First-principles data

* orthorhombic Na2CoO3 in Cmc21: r2SCAN+U formation enthalpy -1.4 eV per atom
* AgMoPO4F2 in C2: r2SCAN+U formation enthalpy -2.1 eV per atom
* monoclinic ZrSi2S6 in C2/c: r2SCAN+rVV10 formation enthalpy -1.0 eV per atom
* trigonal TiAg2 in P-3m1: r2SCAN+D4 formation enthalpy 0.1 eV per atom
* orthorhombic MoSe in Pmm2, NM calculation: r2SCAN+rVV10 formation enthalpy -0.4 eV per atom; vs experiment: Mo6Se6 (phase not stated): formation enthalpy -478.4 kJ/mol, or -0.4132 eV/atom (298 K, fluorine combustion calorimetry)
* Mn3VO4 in Cmmm: r2SCAN+U formation enthalpy -2.0 eV per atom
* tetragonal TlNiInI6 in P4/nbm: r2SCAN+U formation enthalpy -0.3 eV per atom
* orthorhombic BaCaBe4P4 in Cmmm: r²SCAN formation enthalpy -0.8 eV per atom
* MnSi2 in I4/mmm: r2SCAN+rVV10 formation enthalpy -0.2 eV per atom
* triclinic NaTaWN4 in P-1: r²SCAN formation enthalpy -0.8 eV per atom
* monoclinic LaBi2ScO6 in P21: r2SCAN+rVV10 formation enthalpy -2.6 eV per atom
* monoclinic RuWO5 in C2/m: r2SCAN+rVV10 formation enthalpy -1.5 eV per atom